## bare TiN(100), full inhibitor layer of trimethoxy(phenyl)silane (bound by SiPh(OMe)3 → SiC8H11O2* + CH3O*), 1.78 nm² cell, 1.1 molecules per nm²
r²SCAN+rVV10 results
remark: the full layer's count is a toss-up
largest gap diameter with the least tightly bound molecule missing: 8.6 Å
fractional coverage based on van der Waals radii: 0.79
maximum pinhole diameter: 3.3 Å
mean top-atom height of the adsorbed molecules above the surface: 4.3 Å

## aluminum nitride (P6_3mc), periodically ordered alloy containing 1 B_Al per 8 Al lattice sites, wurtzite-type, uncharged Al7BN8 cell in space group P3m1, [0001] tensile loading with all other stresses relaxed to zero
RPBE results
remark: past the peak, where the crystal may have given way
true stress at 9.1% tensile strain: 17.5 GPa

## one H trapped in an O vacancy in amorphous In2O3, E_F at the CBM, chemical potentials referenced to ½O2 and ½H2
HSE06 results
remark: a learned potential made the glass; not checked against measurements
σ of the defect formation energy E^f over all sampled sites for q = +1: 0.32 eV

## Si-terminated MoSi2(10-11) slab (hexagonal bulk structure) with SiH4 adsorbed
r²SCAN+rVV10//rev-vdW-DF2 results
remark: the same calculation in rev-vdW-DF2 missed its lab check
E_ad (negative = bound): -0.23 eV

## a-InGaZnO (In:Ga:Zn = 5:1:3), O atom (bonded to 1 In, 1 Ga and 2 Zn; 3.40 Å from the defect) at an O vacancy (charge +2; the missing O was bonded to 3 In and 1 Ga; nearest metals In at 2.3 Å, In at 2.3 Å, Ga at 2.5 Å, In at 2.6 Å and In at 3.4 Å)
HSE06 on r²SCAN geometries results
remark: such values missed their lab check; a learned potential made the glass
¹⁷O quadrupole coupling constant (C_Q): 3.74 MHz

## SiH2N(CH3)2 adsorbed on Si-terminated CoSi2(111)
RPBE//rev-vdW-DF2 results
remark: the same calculation in rev-vdW-DF2 missed its lab check
formation energy relative to CH4(g), NH3(g), SiH4(g) and H2(g): 1.36 eV

## bare monoclinic HfO2(-111), etch step *Hf + *OH + HCl(g) → *Hf-Cl + H2O(g) (HCl turning OH into H2O; once the site has reacted with 1 HCl), 1.31 nm² cell
r²SCAN+rVV10 results
remark: other bonds change too
r(Hf–Cl) for the newly formed bond, product: 2.55 Å

## a-InGaZnO (In:Ga:Zn = 3:1:1), O atom (bonded to 2 In and 2 Zn; 3.57 Å from the defect) at an O vacancy holding one H (charge +1; as H on metal; the missing O was bonded to 1 In and 3 Zn; nearest metals In at 2.0 Å, Zn at 2.1 Å, Zn at 2.2 Å, Zn at 2.7 Å and Zn at 3.2 Å)
HSE06 on r²SCAN geometries results
remark: such values missed their lab check; a learned potential made the glass; the sign means little, as η is near 1
¹⁷O quadrupole coupling constant (C_Q): -1.49 MHz

## an extra Cl atom in amorphous MoN, in one cell, at the most stable site, with nearby atoms Mo 2.38, Mo 2.41, Mo 2.49, N 2.61, N 2.71 Å away
r²SCAN results
remark: a most stable site has a host atom moved to another place, and a lower one may have been missed; a learned potential made the glass
Cl net atomic charge (Bader partitioning): -0.61 e
estimated partial volume per Cl atom: 9.9 Å3
maximum host-atom displacement (N atom): 2.88 Å

## bare Cu(111) surface, reaction [C4H9S]* + HfCp(NMe2)3 → NMe2* + [C4H9S]Hf(C5H5)(NMe2)2* (HfCp(NMe2)3 = (cyclopentadienyl)tris(dimethylamido)hafnium) at a full inhibitor layer of diethyl sulfide (bound by Et2S → C4H9S* + ½ H2; 2.7 per nm²), less one molecule per cell,, simulation cell cross-section 1.48 nm²
r²SCAN+rVV10 results
remark: not checked against measurements; an unconfirmed saddle
transition-state energy relative to the separated reactants: 1.01 eV
activation energy from the adsorbed state: 2.00 eV

## the product complex of the gas-phase ligand exchange Al(CH3CH(CH3)O)(CH3)2 + Zn(C2H5)2 → Al(CH3CH(CH3)O)(C2H5)(CH3) + Zn(C2H5)(CH3), singlet
ωB97X-D3(BJ) results
Al–C distance (bond broken in the reaction): 2.15 Å
MBO of the Al–C bond that breaks in the reaction: 0.57
Zn–C distance (bond broken in the reaction): 3.55 Å
MBO of the Zn–C bond that breaks in the reaction: 0.00
separation of the aluminum and carbon atoms between which the reaction forms a bond: 1.97 Å
MBO of the Al–C bond that forms in the reaction: 1.02

## beta-gallia, Ga interstitial, charge +2, spin 1/2, about Cs symmetry, nucleus: O with 3 Ga at 1.82 to 1.84 Å, 1.82 Å from the atom with the most spin
PBEsol on HSE06 geometries results
remark: this charge is never the stable one
isotropic ¹⁷O hyperfine constant A_iso: -79.0 MHz
axial component of the ¹⁷O hyperfine tensor, (A∥ − A_iso)/2: -6.42 MHz
¹⁷O quadrupole coupling constant: 6.16 MHz
spin density integrated over the atom's Voronoi cell: 0.050 electrons